Computed values

r2SCAN gives palladium on the zinc site (PdZn) in Zn$_2$SiO$_4$ [#122] (on 1 of 12 sublattice sites) a cell spin magnetic moment of 2 μB and a maximum spin magnetic moment on a single atom of 1.338 μB.
r2SCAN predicts that Si substituting for As in La4SnAsS2 [P2/m] (1 in 4) has an a-axis length of 7.505 Å, a unit-cell parameter b of 4.377 Å, a c-axis lattice parameter of 7.604 Å, a mean dopant-site bond length (CN = 6) of 3.066 Å and a change in average atomic volume of 0.303 %.
r2SCAN gives a 2D slab of Sn$_2$ZnO$_3$ [#59] (2-layer slab) an electron affinity χ of 2.92 eV.
TM predicts that the InGaAlSb$_3$(110) surface [#38] (film thickness 8.2 Å) (remark: doubtful: the cells may differ in a second way, such as a distortion that only some of them made, so their differences needn't come from the stated change) has a WF of 4.33 eV.
r2SCAN predicts that hafnium on the zirconium site (HfZr) (3-fold site) in Zr$_3$GeN$_2$ [#194] (on 1 of 18 sublattice sites) has a substitutional energy of 0.19 eV.
r2SCAN-L predicts that Mn$_2$B [#140] has a mean density of states in a window of roughly ±0.4 eV centred on E$_F$ of 0.996 states/eV per atom.
HSE06 predicts that Li4AgCu [Amm2] has a mean density of states in a window of roughly ±0.4 eV centred on E$_F$ of 0.292 states/eV per atom.
vdW-DF gives cobalt on the copper site (CoCu) in SrCuBi [#194] (on 1 of 8 sublattice sites) (remark: doubtful: it includes the strain energy of another functional's geometry) a substitutional energy of 1.24 eV.
SOGGA predicts that the (010) surface of Hf4Zr2CN5 [C2/m] (14.5 Å film) has a WF of 3.08 eV.
PET-OMat-S (machine-learned potential) gives Nb2Fe [I4/mcm] a frequency of the lowest Γ-point optical mode (negative values denote imaginary frequencies) of 78.31 cm^-1.
HSE06 predicts that the Au$_2$SnSb(11-20) surface [#166] (film thickness 4.1 Å) (remark: doubtful: it includes the strain energy of another functional's geometry) has a surface energy per unit area of 0.56 J/m².
optB88-vdW gives Y$_3$Pd$_8$Cu [#8] a mean density of states in a window of roughly ±0.4 eV centred on E$_F$ of 0.522 states/eV per atom.
r2SCAN+rVV10+SOC gives a neutral aluminum vacancy (VAl) (12-fold site) in YRhAl$_5$ [#123] (56-atom supercell, referenced to the pure elements) (remark: doubtful) a formation energy E$_f$ of 2.27 eV.
PBEsol gives the (101) surface of Ba8Mg [I4/mmm] (9.0 Å film) a calculated band gap of 0.00 eV.
r2SCAN predicts that a neutral Pt vacancy (site 4 of 4) in Sc2HfPt9 [P4/mmm] (24-atom cell) has a mean density of states in a window of roughly ±0.4 eV centred on E$_F$ of 0.488 states/eV per atom.
HSE06 predicts that the Pb$_4$CdTe$_5$(100) surface [#12] (film thickness 3.9 Å) has a calculated band gap of 0.41 eV.
r2SCAN+SOC gives ZrSn$_3$S$_5$BrTe$_2$ [#8] (closely spaced impurity pair) a mean density of states in a window of roughly ±0.4 eV centred on E$_F$ of 0.247 states/eV per atom.
vdW-DF-cx predicts that the LaPt(110) surface [#225] (film thickness 4.2 Å) has a mean density of states in a window of roughly ±0.2 eV centred on E$_F$ of 0.929 states/eV per atom.
r2SCAN gives europium on the strontium site (EuSr) in Sr$_2$Mg$_5$In$_3$ [#21] (on 1 of 6 sublattice sites) a mean density of states in a window of roughly ±0.4 eV centred on E$_F$ of 0.574 states/eV per atom, a spin polarization near the Fermi level of 24.90 %, a cell spin magnetic moment of 7.189 μB and a maximum spin magnetic moment on a single atom of 7.016 μB.
PBEsol gives Na$_2$TlNbO$_4$ [#121] a calculated band gap of 3.36 eV.
PBEsol predicts that a (110)-oriented film of Y$_5$RuCu$_4$ (ca. 7 Å thick, outermost copper exchanged for gold) has a mean density of states in a window of roughly ±0.2 eV centred on E$_F$ of 0.811 states/eV per atom.
r2SCAN+rVV10 gives SnZnSSe [#156] a harmonic average of the effective mass of holes over crystal directions of 0.415 mₑ.
MVS gives Nb3Te [Pm-3n] a mean density of states in a window of roughly ±0.4 eV centred on E$_F$ of 0.495 states/eV per atom.
GAM predicts that the (101) surface of Ca3MgAg2 [P4/mmm] (10.4 Å film) has a mean density of states in a window of roughly ±0.2 eV centred on E$_F$ of 0.746 states/eV per atom.